Simulation summary

W3MoS8 (space group Pmm2), -1.5% biaxial strain in the (010) plane by PBE+D3(BJ) (remark: doubtful) => electron effective mass 0.57 m₀
ordered ScIn0.5Ga0.5O3 (space group R3, No. 146), under biaxial strain of -1% in the (11-20) plane by PBEsol => electron effective mass 0.46 m₀
BiCl2LiS (space group Cmcm, No. 63) by PBE+D3(BJ) => electron effective mass 0.41 m₀
GeO8TiZr2 (space group I-4, No. 82), in the HfZr2TiO8 lattice by WC => electron effective mass 2.38 m₀
ordered Mg0.875Zn0.125O (space group Cmmm, No. 65), -2.25% uniaxial deformation along [100] by LDA => electron effective mass 0.36 m₀
cadmium aluminum gallium sulfide (CdAlGaS4) (space group I-4, No. 82), -3% biaxial (110) strain at constant perpendicular cell length by rev-vdW-DF2 => electron effective mass 0.24 m₀
ZrSiO4 (zirconium orthosilicate) (space group Cmmm, No. 65), pressure: 3 GPa by LDA => electron effective mass 0.60 m₀
scheelite hafnium germanate, under +2.25% shear between [100] and [001] by r2SCAN (remark: doubtful: the result may have an error that comes from the set-up or the analysis) => electron effective mass 0.78 m₀
potassium lanthanum tin oxide (KLaSn2O6) (space group P4/mmm, No. 123) by PBE => electron effective mass 0.21 m₀
ordered In0.625Al0.375N (space group P3m1, No. 156), +1.6% biaxial (0001) strain at constant perpendicular cell length by PBE => electron effective mass 0.07 m₀
ordered Zr0.25Ti0.75O2 (space group Cm, No. 8), under biaxial strain of -1% in the (100) plane by GFN1-xTB (tight binding) (remark: doubtful) => electron effective mass 2.91 m₀
CuAu-ordered Ga0.5Al0.5N by PBE => electron effective mass 0.24 m₀
AlB7N8 (space group Cmm2, No. 35), uniaxial strain ∥ [100]: -1.5%, transverse dimensions constant by PBE+D3(BJ) (remark: doubtful) => electron effective mass 0.75 m₀
CdS (cadmium(II) sulfide) (space group P63mc, No. 186), under biaxial strain of +1% in the (10-10) plane by revPBE => electron effective mass 0.13 m₀ [lab value: unstrained CdS (phase not stated): electron mass 0.2 m_e (isotropic)]
strontium lead zirconium oxide (SrPbZr2O6) (space group I-42m, No. 121) by vdW-DF2 (remark: doubtful) => electron effective mass 0.53 m₀
scandium lead tantalum oxide (ScPb2TaO6) (space group Pmm2, No. 25), -2% uniaxial deformation along [001] by r2SCAN => electron effective mass 0.34 m₀